First-principles data

[ωB97M-V/C-PCM//B3LYP-D4] OH⁻ attack on a Ge(SiH₃)(OH)₂-SiH₃ cluster representing SiGe with Ge–Si bond rupture in aqueous medium, 6 extra explicit H2O, [etchant] = 1 M, associative pathway (remark: this method missed its lab check): Gibbs free energy of the reactant complex relative to the separated reactants at 25 °C = 0.4 kJ/mol, G_rel of the 1st TS (Ge–O formation with 2-fold H transfer, 25 °C, separated reactants as reference) = 25.4 kJ/mol, Gibbs free energy of the first intermediate (adduct) relative to the separated reactants at 25 °C = 16.9 kJ/mol, free energy of the second transition state (Ge–Si bond breaking) relative to the isolated reactants at 25 °C = 63.3 kJ/mol, Gibbs free energy change at 25 °C from the separated reactants to the second intermediate, with the bond broken and a new group bonded to the central atom = 54.1 kJ/mol, free energy of the H-transfer transition state TS3 relative to the isolated reactants at 25 °C = 64.6 kJ/mol
[LC-ωPBE-D3(BJ)/SMD//B3LYP-D4] aqueous oxidation of the Ge-H bond of GeH3-H by peracetic acid with HF, concerted oxidation pathway, 3 extra explicit waters, 1 mol L⁻¹ pre-associated etchant (remark: this method missed its lab check): Gibbs free energy of the reactant complex relative to the separated reactants at 25 °C = 20.9 kJ/mol, TS free energy vs. isolated reactants (Ge-O and H-O made, Ge-H and O-O broken, with H transfer) at 25 °C = 156.0 kJ/mol, Gibbs free energy of the product complex relative to the separated reactants at 25 °C = -359.7 kJ/mol
[ωB97M-V/SMD//B3LYP-D4] H₂O₂/HCl oxidation of the Ge-Ge bond in GeH₂(OH)-GeH₃, a cluster model of germanium, in water, 3 extra explicit H2O, preassociated etchant at 1 mol/L, multistep oxidation (remark: this method missed its lab check): Gibbs free energy of the reactant complex relative to the separated reactants at 25 °C = 13.6 kJ/mol, Gibbs free energy of the first intermediate (adduct) relative to the separated reactants at 25 °C = 13.4 kJ/mol, ΔG(separated reactants → TS2) at 25 °C (H transfer) = 22.5 kJ/mol, G(INT2, adduct) − G(separated reactants) at 25 °C = 20.0 kJ/mol, Gibbs free energy of the product complex relative to the separated reactants at 25 °C = -371.5 kJ/mol
[PBE0-D3(BJ)/SMD//B3LYP-D4] Hf-O bond breaking by HF(aq) in HfO₂ modeled as a Hf(OH)₃-OHf(OH)₃ cluster, with 4 extra explicit water molecules and 1 M etchant, route where the new group first attaches to the metal (remark: this method missed its lab check; includes the metal's uptake of water; the metal may hold too few waters; forms with a further bridge, which can be much lower, were left out): Gibbs free energy of the reactant complex relative to the separated reactants at 25 °C = -90.2 kJ/mol, Gibbs energy of activation Δ‡G for TS1 measured from the isolated reactants (formation of the Hf-F bond, 25 °C) = -57.1 kJ/mol, G_rel of the 1st intermediate (intact bond, new metal-bound group other than H2O, T = 25 °C, referenced to separated reactants) = -129.0 kJ/mol, relative Gibbs energy of TS2 (2 H transfers, 25 °C, separated reactants = 0) = -82.2 kJ/mol, G(INT2) − G(separated reactants) at 25 °C (bond intact, new non-aqua ligand on the metal) = -82.7 kJ/mol, Gibbs free energy change from the isolated reactants to transition state 3 (hafnium–oxygen bond scission) at 25 °C = -80.6 kJ/mol
[ωB97M-V/SMD//B3LYP-D4] the aqueous cleavage of the Ge-O bond of Ge(OH)3-OSiH3 (a cluster model of SiGe's oxide) by HF2⁻, 2 further explicit waters, etchant at 1 mol/L, associative path (remark: this method missed its lab check): Gibbs free energy of the reactant complex relative to the separated reactants at 25 °C = 5.6 kJ/mol, Gibbs energy of activation Δ‡G for TS1 measured from the isolated reactants (formation of the Ge-F bond, 25 °C) = 20.1 kJ/mol, G_rel of the intermediate (adduct, 25 °C, separated reactants as reference) = 7.1 kJ/mol, G(TS2) − G(separated reactants) for Ge–O bond breaking with H transfer at 25 °C = 35.0 kJ/mol, Gibbs free energy of the product complex relative to the separated reactants at 25 °C = -11.2 kJ/mol
[LC-ωPBE-D3(BJ)/SMD//B3LYP-D4] SiF₃-CH₂SiH₃ Si-C bond oxidation by aqueous H₂O₂ with F⁻, cluster model of SiC or SiCO, 3 extra explicit H2O, preassociated etchant at 1 mol/L, multistep oxidation (remark: this method missed its lab check): Gibbs free energy of the reactant complex relative to the separated reactants at 25 °C = 28.8 kJ/mol, Gibbs free energy of the first intermediate (adduct) relative to the separated reactants at 25 °C = -16.0 kJ/mol, G(INT2, adduct) − G(separated reactants) at 25 °C = 53.6 kJ/mol, Gibbs energy of the third transition state relative to the separated reactants (C-O forms, Si-C breaks and O-O breaks, 25 °C) = 123.0 kJ/mol, Gibbs free energy of the product complex relative to the separated reactants at 25 °C = -319.6 kJ/mol
[LC-ωPBE-D3(BJ)/SMD//B3LYP-D4] the aqueous cleavage of the Sn-O bond of Sn(OH)3-OSn(OH)3 (a cluster model of SnO2) by oxalic acid, 3 further explicit waters, etchant at 1 mol/L, a path on which the metal first binds the new group (remark: this method missed its lab check; includes the metal's uptake of water; the metal may hold too few waters; forms with a further bridge, which can be much lower, were left out): Gibbs free energy of the reactant complex relative to the separated reactants at 25 °C = -74.1 kJ/mol, Gibbs energy of activation Δ‡G for TS1 measured from the isolated reactants (formation of the Sn-O bond, 25 °C) = -76.2 kJ/mol, G_rel of the 1st intermediate (intact bond, new metal-bound group other than H2O, T = 25 °C, referenced to separated reactants) = -102.8 kJ/mol, G_rel(TS2) at 25 °C (Sn–O bond making, isolated reactants = 0) = -77.5 kJ/mol, G(INT2) − G(separated reactants) at 25 °C (bond intact, new non-aqua ligand on the metal) = -153.8 kJ/mol, Gibbs free energy of the product complex relative to the separated reactants at 25 °C = -125.4 kJ/mol
[ωB97M-V/SMD//B3LYP-D4] Si-O bond breaking by H2O in the water-solvated Si(OSiH₃)(OH)₂-OSiH₃ cluster model of SiO₂, associative route in pure H₂O, 6 explicit waters in addition to the reactants (remark: this method missed its lab check): Gibbs free energy of the reactant complex relative to the separated reactants at 25 °C = 11.5 kJ/mol, Gibbs free energy of the first intermediate (adduct) relative to the separated reactants at 25 °C = 75.9 kJ/mol, ΔG(separated reactants → TS2) at 25 °C (H transfer) = 76.8 kJ/mol, G(INT2, adduct) − G(separated reactants) at 25 °C = 70.9 kJ/mol, Gibbs free energy of the product complex relative to the separated reactants at 25 °C = 25.9 kJ/mol
[r²SCAN-D4/SMD//B3LYP-D4] the aqueous cleavage of the Si-H bond of Si-H on the dimer of a nine-atom cage cut from Si(100) and capped with H (a cluster model of silicon) by NH2O⁻, 3 further explicit waters, etchant at 1 mol/L, associative path (remark: this method missed its lab check): Gibbs free energy of the reactant complex relative to the separated reactants at 25 °C = 23.3 kJ/mol, Gibbs energy of activation Δ‡G for TS1 measured from the isolated reactants (formation of the Si-O bond, 25 °C) = 25.5 kJ/mol, G_rel of the intermediate (adduct, 25 °C, separated reactants as reference) = 9.7 kJ/mol, Gibbs free energy of TS2 (Si–H bond cleavage with H transfer) relative to the separated reactants at 25 °C = 73.5 kJ/mol, Gibbs free energy of the product complex relative to the separated reactants at 25 °C = -46.3 kJ/mol
[DLPNO-CCSD(T)/CBS//B3LYP-D4 plus ωB97M-V/SMD solvation] the aqueous cleavage of the Si-C bond of SiF3-CH2NH2 (a cluster model of a low-k film, as made or after a plasma) by water, 3 further explicit waters, in pure water, associative path (remark: this method missed its lab check): Gibbs free energy of the reactant complex relative to the separated reactants at 25 °C = 21.7 kJ/mol, Gibbs free energy difference ΔG at 25 °C of transition state 1 (Si-O formation accompanied by H transfer) with respect to the sum of the isolated reactants = 34.3 kJ/mol, Gibbs free energy of the first intermediate (adduct) relative to the separated reactants at 25 °C = -51.1 kJ/mol, G_rel(TS2) at 25 °C (Si–O bond making, isolated reactants = 0) = -12.8 kJ/mol, G(INT2, adduct) − G(separated reactants) at 25 °C = -12.9 kJ/mol, G_rel(TS3) referenced to separated reactants, Si-C bond cleavage plus H transfer, 25 °C = 92.2 kJ/mol
[r²SCAN-D4/SMD//B3LYP-D4] Ge–Si bond cleavage in Ge(SiH₃)₃-SiH₃ (a cluster model of SiGe) by HF together with H₃O⁺ in aqueous solution, 3 more waters included explicitly, 1 mol dm⁻³ etchant with its components already associated, proceeds directly with no adduct (remark: this method missed its lab check): Gibbs free energy of the reactant complex relative to the separated reactants at 25 °C = 34.2 kJ/mol, G_rel of the TS (Ge–F formation + Ge–Si scission + 3 H transfers, 25 °C, zero at isolated reactants) = 194.0 kJ/mol, Gibbs free energy of the product complex relative to the separated reactants at 25 °C = 45.7 kJ/mol
[PBE0-D3(BJ)/SMD//B3LYP-D4] aqueous H₂O₂/HCl oxidation of the Si-H bond, with Si(OSiH₃)₂(SiH₃)-H as a cluster model of the native oxide of silicon, concerted oxidation pathway, 3 extra explicit waters, 1 mol L⁻¹ pre-associated etchant (remark: this method missed its lab check): Gibbs free energy of the reactant complex relative to the separated reactants at 25 °C = 31.4 kJ/mol, Gibbs energy of activation Δ‡G from separate reactants (T = 25 °C, making Si–O and H–O, breaking Si–H and O–O, transferring 2 H) = 116.0 kJ/mol, Gibbs free energy of the product complex relative to the separated reactants at 25 °C = -440.1 kJ/mol
[r²SCAN-D4/SMD//B3LYP-D4] H₃PO₄-assisted hydrolysis of the Si–O bond in the SiGe cluster model SiH₂(GeH₃)-OH in aqueous solution, 3 extra explicit H2O, [etchant] = 1 M, associative pathway (remark: this method missed its lab check): Gibbs free energy of the reactant complex relative to the separated reactants at 25 °C = 12.8 kJ/mol, G_rel of the intermediate (adduct, 25 °C, separated reactants as reference) = 59.8 kJ/mol, Gibbs free energy of the product complex relative to the separated reactants at 25 °C = 12.0 kJ/mol
[ωB97M-V/C-PCM//B3LYP-D4] oxidation in aqueous solution of the Si-Si bond in SiH(OH)-Si on an edge of a ten-silicon-atom cage capped with H, mimicking a (100) face, by H₂O₂ together with HCl, 3 extra explicit H2O, preassociated etchant at 1 mol/L, multistep oxidation (remark: this method missed its lab check): Gibbs free energy of the reactant complex relative to the separated reactants at 25 °C = 22.6 kJ/mol, G_rel of the intermediate (adduct, 25 °C, separated reactants as reference) = 48.4 kJ/mol, Gibbs free energy of TS2 (Si–O bond formation, Si–Si and O–O bond cleavage, 2 H transfers) relative to the separated reactants at 25 °C = 107.8 kJ/mol, Gibbs free energy of the product complex relative to the separated reactants at 25 °C = -496.0 kJ/mol
[PBE0-D3(BJ)/SMD//B3LYP-D4] H₃PO₄ attack on cluster-modeled low-k organosilicate (Si(CH₃)(OH)₂-OSiH₃) in water with Si-O bond rupture, associative path, 1 extra explicit water, 1 M etchant (remark: this method missed its lab check): Gibbs free energy of the reactant complex relative to the separated reactants at 25 °C = 6.0 kJ/mol, Gibbs free energy difference ΔG at 25 °C of transition state 1 (Si-O formation accompanied by H transfer) with respect to the sum of the isolated reactants = 90.6 kJ/mol, G_rel of the intermediate (adduct, 25 °C, separated reactants as reference) = 62.2 kJ/mol, free energy of the second transition state (Si–O bond breaking) relative to the isolated reactants at 25 °C = 65.0 kJ/mol, Gibbs free energy of the product complex relative to the separated reactants at 25 °C = 10.3 kJ/mol
[LC-ωPBE-D3(BJ)/SMD//B3LYP-D4] the aqueous cleavage of the Si-Si bond of SiH(SiH3)F-SiH3 (a cluster model of silicon) by NH2O⁻, 3 further explicit waters, etchant at 1 mol/L, associative path (remark: this method missed its lab check): Gibbs free energy of the reactant complex relative to the separated reactants at 25 °C = 22.3 kJ/mol, Gibbs free energy of the first intermediate (adduct) relative to the separated reactants at 25 °C = -36.0 kJ/mol, Gibbs free energy change at 25 °C from the separated reactants to the second intermediate, with the bond broken and a new group bonded to the central atom = 21.6 kJ/mol, ΔG(TS3, Si–O formation) vs. separated reactants at 25 °C = 37.5 kJ/mol, free energy of the third intermediate, with the bond cleaved and a new group attached to the centre, with respect to the isolated reactants at 25 °C = 31.2 kJ/mol, Gibbs free energy of the product complex relative to the separated reactants at 25 °C = -123.2 kJ/mol
[PBE0-D3(BJ)/SMD//B3LYP-D4] the aqueous cleavage of the Al-N bond of Al(OH)2(H2O)-NH2 (a cluster model of AlN) by acid hydrolysis with H3O⁺, 3 further explicit waters, etchant at 1 mol/L, hydrolysis (remark: this method missed its lab check; includes the metal's uptake of water; the metal may hold too few waters): Gibbs free energy of the reactant complex relative to the separated reactants at 25 °C = -7.6 kJ/mol, Gibbs energy of the transition state relative to the separated reactants (Al-N breaking and H transfer, 25 °C) = 29.5 kJ/mol, Gibbs free energy of the product complex relative to the separated reactants at 25 °C = -30.9 kJ/mol
[ωB97M-V/SMD//B3LYP-D4] the aqueous cleavage of the Hf-O bond of Hf(OH)3-OHf(OH)3 (a cluster model of HfO2) by water, 1 further explicit water, in pure water, hydrolysis (remark: this method missed its lab check; includes the metal's uptake of water; the metal may hold too few waters; forms with a further bridge, which can be much lower, were left out): Gibbs free energy of the reactant complex relative to the separated reactants at 25 °C = -36.9 kJ/mol, Gibbs free energy of activation for Hf–O bond cleavage at 25 °C relative to the separated reactants = 9.2 kJ/mol, Gibbs free energy of the product complex relative to the separated reactants at 25 °C = 8.0 kJ/mol
[r²SCAN-D4/SMD//B3LYP-D4] the aqueous oxidation of the Si-Sb bond of Si(OH)3-SbH2 (a cluster model of antimony-doped silicon) by HO2⁻, 3 further explicit waters, etchant at 1 mol/L, multistep oxidation (remark: this method missed its lab check): Gibbs free energy of the reactant complex relative to the separated reactants at 25 °C = -20.1 kJ/mol, Gibbs energy of activation Δ‡G for TS1 measured from the isolated reactants (formation of the Si-O bond, 25 °C) = 19.0 kJ/mol, G_rel of the intermediate (adduct, 25 °C, separated reactants as reference) = -6.1 kJ/mol, ΔG(TS2) vs. separated reactants (Sb–O forming, Si–Sb and O–O breaking, H transfer, 25 °C) = -18.4 kJ/mol, Gibbs free energy of the product complex relative to the separated reactants at 25 °C = -435.2 kJ/mol
[PBE0-D3(BJ)/SMD//B3LYP-D4] NH₃-assisted hydrolysis of the Si-H bond of Si(OSiH₃)₂(SiH₃)-H in aqueous solution (cluster model of silicon's native oxide), 3 extra explicit H2O, [etchant] = 1 M, associative pathway (remark: this method missed its lab check): Gibbs free energy of the reactant complex relative to the separated reactants at 25 °C = 32.9 kJ/mol, Gibbs free energy difference ΔG at 25 °C of transition state 1 (Si-O formation accompanied by H transfer) with respect to the sum of the isolated reactants = 44.8 kJ/mol, G_rel of the intermediate (adduct, 25 °C, separated reactants as reference) = 27.7 kJ/mol, Gibbs free energy of TS2 (Si–H bond cleavage with H transfer) relative to the separated reactants at 25 °C = 54.4 kJ/mol, Gibbs free energy of the product complex relative to the separated reactants at 25 °C = -75.7 kJ/mol
[ωB97M-V/C-PCM//B3LYP-D4] H₃PO₄-assisted hydrolysis of the Ge–Si bond in the SiGe cluster model GeH₂(OH)-SiH₃ in aqueous solution, microsolvated by 3 additional H2O, c(etchant) = 1 mol/L, direct path without an adduct (remark: this method missed its lab check): Gibbs free energy of the reactant complex relative to the separated reactants at 25 °C = 38.6 kJ/mol, ΔG‡(TS1) from separated reactants for Ge–O formation, Ge–Si cleavage and H transfer at 25 °C = 179.8 kJ/mol, intermediate free energy referenced to the free reactants (bond broken, entering group bonded to the centre, 25 °C) = 183.6 kJ/mol, relative Gibbs energy of TS2 (3 H transfers, 25 °C, separated reactants = 0) = 188.3 kJ/mol, Gibbs free energy of the product complex relative to the separated reactants at 25 °C = 7.8 kJ/mol
[ωB97M-V/C-PCM//B3LYP-D4] Si–Si bond rupture on H₂O attack in aqueous medium (silicon represented by the cluster Si(SiH₃)F₂–SiH₃), microsolvated with 1 extra H2O, in neat H2O, adduct-free direct route (remark: this method missed its lab check): Gibbs free energy of the reactant complex relative to the separated reactants at 25 °C = 16.5 kJ/mol, free energy of the activated complex relative to the isolated reactants, Si-O bond forming as the Si-Si bond breaks with H transfer, 25 °C = 120.3 kJ/mol, Gibbs free energy of the product complex relative to the separated reactants at 25 °C = -107.4 kJ/mol
[ωB97M-V/C-PCM//B3LYP-D4] Ga-O bond breaking by H2O in the water-solvated GaCl₂(H₂O)-OGa(OH)₂(H₂O) cluster model of Ga₂O₃, hydrolysis in pure water, 3 additional explicit water molecules (remark: this method missed its lab check; includes the metal's uptake of water; the metal may hold too few waters; forms with a further bridge, which can be much lower, were left out): Gibbs free energy of the reactant complex relative to the separated reactants at 25 °C = -13.8 kJ/mol, Gibbs free energy of activation for Ga–O bond cleavage at 25 °C relative to the separated reactants = 10.3 kJ/mol, Gibbs free energy of the product complex relative to the separated reactants at 25 °C = -1.0 kJ/mol
[ωB97M-V/SMD//B3LYP-D4] H₂O₂ oxidation of the Si-H bond in SiH₂(NH₂)-H, a cluster model of hydrogen-rich nitride or polysilazane, in water, 3 additional explicit water molecules, 1 M etchant, stepwise oxidation (remark: this method missed its lab check): Gibbs free energy of the reactant complex relative to the separated reactants at 25 °C = 18.8 kJ/mol, G_rel of the intermediate (adduct, 25 °C, separated reactants as reference) = -20.7 kJ/mol, Gibbs free energy of the product complex relative to the separated reactants at 25 °C = -448.8 kJ/mol